Calculated properties

Compound  Symmetry  Case  Theory  Remark  Result  observed
β-Si$_3$N$_4$  -  (0001) facet, 4.4 Å thin film  DFT-PBE  -  conduction band minimum below the vacuum level 4.6 eV  Si3N4 (amorphous): electron affinity = 2.1 eV
ordered AlAs$_{0.25}$Sb$_{0.75}$  Cm, No. 8  (010) facet, 10.7 Å thin film  DFT-PBEsol  -  valence band maximum below the vacuum level 5.0 eV  -
C54 TiSi$_2$  Fddd, No. 70  (100) facet, 4.8 Å thin film  PET-OMAD-S (machine-learned potential)  -  surface energy σ 2.2 J m⁻²  -
MgZnO2  Cmmm  (010) surface, 3.9 Å film  DFT-PBE  -  workfunction 4.8 eV  -
Li2VAlO4  Pmmn  -  DFT-PBEsol  -  maximum local spin moment 1.383 μ_B  -
InSn  P4/mmm, No. 123  -  DFT (r2SCAN)  -  N(E) within ~0.4 eV of E$_F$ 0.496 states/eV per atom  -
NaAlSi  P4/nmm  (100) surface, 4.1 Å film  RPBE+D3  doubtful: it includes the strain energy of another functional's geometry  surface energy σ 0.8 J m⁻²  -
Al$_3$P$_2$As  Pmn2$_1$, No. 31  (100) facet, 9.9 Å thin film  DFT-PBE  -  valence band maximum below the vacuum level 5.6 eV  -
Zn5S2Se2Te  I-4m2  -  SevenNet-l3i5+D3(BJ) (machine-learned potential)  -  single-crystal elastic constant C44 31.68 GPa; Hill-averaged Poisson ratio 0.352; longitudinal acoustic velocity (polycrystalline average) 4.407 km s⁻¹; polycrystalline transverse sound velocity 2.107 km s⁻¹; Debye characteristic temperature from elastic data 250.1 K  -
WMo$_2$CrN$_4$  P$\bar{3}$m1, No. 164  (11$\bar{2}$0) facet, 4.2 Å thin film  DFT (LDA)  doubtful  surface energy σ 2.9 J m⁻²  -
MoSeTe  P63mc  sheet, 1 layer  HSE06@PBE  -  calculated smallest direct gap 1.891 eV  -
SnSSe  P3m1, No. 156  two-dimensional crystal, N = 2 layers  HSE06@PBE  -  calculated smallest direct gap 1.838 eV  -
CuInO$_2$  R3m, No. 160  -  vdW-DF-cx  -  N(E) within ~0.2 eV of E$_F$ 0.370 states/eV per atom; average v$_F$ 1.824 10⁵ m/s  -
karelianite (V$_2$O$_3$)  -  (0001) facet, 4.7 Å thin film  DFT-PBEsol  -  surface energy σ 1.9 J m⁻²  -
ScVSn$_2$  Pmn2$_1$, No. 31  (100) facet, 4.2 Å thin film  DFT (r2SCAN)  -  workfunction 4.4 eV  -
orthorhombic tridymite (SiO$_2$)  C222$_1$, No. 20  (110) facet, 13.1 Å thin film  DFT-PBEsol  -  valence band maximum below the vacuum level 6.5 eV  SiO2 (amorphous): ionisation energy = 9.4 eV